Simulation summary

Formula & Space group & System & Functional & Remark & Defect formation energy [eV] \\
\hline
Sr$_{2}$CuO$_{2}$ClI & I4mm & neutral Cu$_\text{Sr}$ defect (site 2 of 2), 35-site supercell, all Δμ = 0 relative to the elemental phases & r2SCAN & - & 6.80 \\
Co$_{3}$Pt & I4/mmm & neutral V$_\text{Pt}$ defect, supercell of 32 atoms, under cobalt-rich conditions & r2SCAN & - & 1.80 \\
WVS2Se2 & P1, no. 1 & neutral vanadium vacancy (Vac_V) (next to 1 S and 5 Se), 24-atom supercell, referenced to the pure elements & PET-OMAD-S (machine-learned potential) & doubtful: it includes the strain energy of another functional's geometry & 5.12 \\
Ag3Al & P4/mmm & neutral Al vacancy, 32-atom cell, Al-rich & r2SCAN & - & 0.48 \\
Zn$_{3}$Al & I4/mmm & neutral Zn$_\text{Al}$ defect, supercell of 32 atoms, under zinc-rich conditions & r2SCAN & - & 0.14 \\
AgZn7Ga4 & P-3m1 & neutral Ag-on-Zn antisite (site 2 of 4), 48-atom cell, from the pure elements & r²SCAN+D3(BJ) & - & 0.04 \\
V$_{3}$Rh$_{5}$ & Amm2 & neutral v$_\text{V}$ defect (site 2 of 3), supercell of 32 atoms, under rhodium-rich conditions & HSE06 & doubtful: it includes the strain energy of another functional's geometry & -1.57 \\
ordered GaP$_{0.75}$As$_{0.25}$ & P222$_{1}$ & neutral P$_\text{As}$ defect, 32-site supercell, all Δμ = 0 relative to the elemental phases & LDA & doubtful: it includes the strain energy of another functional's geometry & -0.14 \\